Computed values

Crystal; Case; Functional; ¹⁴N isotropic hyperfine coupling constant [MHz]; b(¹⁴N) in A∥ = a + 2b [MHz]; Quadrupolar coupling constant CQ for nitrogen-14 [MHz]; Local spin population from Voronoi analysis [electrons]
beta-trisilicon tetranitride; Mn dopant on a Si site, charge +1, spin 1, about Cs symmetry, nucleus: N with 1 Mn at 1.74 Å and 2 Si at 1.78 Å, 1.74 Å from the atom with the most spin; PBEsol on HSE06 geometries; -3.19; 0.87; 0.66; -0.035